r²SCAN+rVV10 predicts that the band of the C-H stretch of CH3 bonded to N (the higher in wavenumber of 2 such; one mode per cell) at the reacting site after the step Zr-O-H* + Hf(NMe2)4 → Zr-O-Hf(NMe2)3* + HNMe2 (earlier: ZrCl4 binds at O-H and loses Cl as HCl, then H2O replaces the grafted group's Cl with OH, releasing HCl (three times)) on Q³ α-cristobalite SiO2(101) surface (4.9 SiOH nm⁻²) (1.6 nm² cell) (remark: such values missed their lab check in r2SCAN+rVV10; the product may have lower forms) has a harmonic vibrational wavenumber ν̃ of 3010 cm⁻¹, an anharmonic frequency (Morse estimate) of 2881 cm⁻¹ and a harmonic band position after H → D exchange of 2219 cm⁻¹. r2SCAN predicts that the Vac_{O}-Si_{Hf} associate in polar orthorhombic hafnium oxide in Pca21 (charge +2, at a 3-fold site of O, C1 symmetry, local vibrational mode: the highest of 2, mainly a stretch of O-Si) (remark: its lab check passed, but had no case like this; the structure may be metastable in r2SCAN) has an ω_harm of 839 cm⁻¹, a harmonic wavenumber for ²⁸Si → ³⁰Si isotopic substitution at the Si atom of the defect of 831 cm⁻¹ and a harmonic LVM frequency with one ¹⁶O located 1.67 Å from the defect Si replaced by ¹⁸O of 817 cm⁻¹.